## AlAsInSb in R3m, (0001) biaxial strain, ε∥ = -3.6%, ε⊥ = 0
DFT (PBE) results
wavenumber of the lowest-lying optical phonon at the Brillouin zone centre (negative if imaginary): 41.87 cm^-1

## CaHf₂O₆Sr in Cmmm
MACE-MPA-0+D3(BJ) (machine-learned potential) results
wavenumber of the lowest-lying optical phonon at the Brillouin zone centre (negative if imaginary): -94.17 cm^-1

## ReTa in Cmmm, -0.5% [010] uniaxial strain
PET-OMat-S (machine-learned potential) results
wavenumber of the lowest-lying optical phonon at the Brillouin zone centre (negative if imaginary): 130.7 cm^-1

## AgAl in P-6m2
revPBE results
wavenumber of the lowest-lying optical phonon at the Brillouin zone centre (negative if imaginary): 118.7 cm^-1